Calculated properties

Compound; Space group; Method; Remark; ΔEf [eV per atom]
Re3Fe3Ni2; Amm2, No. 38; PBE; doubtful: it includes the strain energy of another functional's geometry; 0.08